First-principles data

HISS predicts that YPt4Ag (space group F-43m) (on the lattice of CaPt4Ag) has a calculated E_g of 0.00 eV.